Computed values

Within ωB97M-V/SMD//B3LYP-D4, the third transition state in the aqueous cleavage of the Si-Si bond of SiH(OSiH3)(SiH3)-SiH3 (a cluster model of silicon's native oxide) by HF2⁻ (3 further explicit waters, etchant at 1 mol/L, associative path; at this point: 2 H transfers) is found to have an IAO charge on the central Si atom of 1.27 e and a q_IAO(leaving Si) of -0.16 e.
the third transition state in the aqueous cleavage of the Si-Si bond of SiH(SiH3)2-SiH3 (a cluster model of silicon) by F⁻ with NH4⁺ (3 further explicit waters, etchant at 1 mol/L, its parts already together, associative path; at this point: H transfer) was studied in ωB97M-V/SMD//B3LYP-D4, where its IAO charge on the central Si atom equals 0.68 e and its q_IAO(leaving Si) equals -0.14 e.
Within ωB97M-V/SMD//B3LYP-D4, the third intermediate in the aqueous cleavage of the Si-Ge bond of Si(OSiH3)2(GeH3)-GeH3 (a cluster model of SiGe under its native oxide) by F⁻ (3 further explicit waters, etchant at 1 mol/L, associative path; at this point: with the bond broken and a new group on the center) is found to have an IAO charge on the central Si atom of 1.56 e, a q_IAO(leaving Ge) of -0.38 e and a Wiberg bond order of the new Si–F bond of 0.48.
Within ωB97M-V/SMD//B3LYP-D4, the third transition state of the Si-Ge bond rupture mechanism in the wet etching of SiGe by aqueous HF2⁻ (cluster model Si(OH)3-GeH3) (3 further explicit waters, etchant at 1 mol/L, associative path; at this point: H transfer) is found to have an IAO charge on the central Si atom of 1.99 e and a q_IAO(leaving Ge) of -0.15 e.